Computed values

NASICON-type RbTi2(PO4)3 by revPBE → elastic tensor component C33 204 GPa, elastic tensor component C44 71.5 GPa, elastic tensor component C66 48.0 GPa
cotunnite-type ThS2 by PBE0 → E_form -2.27 eV/atom [measured: formation enthalpy -626.3 kJ/mol (298 K)]